Computed values

[DFT-r2SCAN] PtCo5Ni4 (P3m1): mass density = 10.62 g cm⁻³, average nearest-neighbour interatomic distance = 2.451 angstrom, unit-cell edge length a = 2.540 angstrom, c = 20.28 angstrom, average distance from the Pt site to its 12 nearest neighbors = 2.609 angstrom
[DFT-PBEsol] VRuCoIn (P4mm): mean atomic volume = 14 Å³/atom
[DFT-r2SCAN] Cu5Fe (#65): E_f = 0.1 eV atom⁻¹
[optB88-vdW] Al2Se3S2 (#8): calculated lowest direct band-gap energy E_dir = 2.088 eV